Within r2SCAN, monoclinic SmRu2Si2 in P21/m, #11 is found to have an atomic volume of 16.7 Å^3/atom.